Formula & Symmetry & Case & Method & Remark & Result \\
\hline
B20 NiSi & P213 & (001) surface, 9.0 Å film & DFT (PBEsol) & doubtful: it includes the strain energy of another functional's geometry & surface formation energy 1.2 J m-2 \\
BaCu2As2 & I4/mmm & (101) surface, 11.8 Å film & optB88-vdW & doubtful: it includes the strain energy of another functional's geometry & surface formation energy 0.8 J m-2 \\
RuSeTe & Pmn2$_{1}$, No. 31 & (100)-oriented surface, slab thickness = 5.9 Å & DFT (PBE) & - & surface formation energy 1.1 J m-2 \\
AlVO4 & I-4m2 & (100) surface, 7.4 Å film & DFT (PBEsol) & - & E$_{vac}$ − E$_{CBM}$ 6.2 eV \\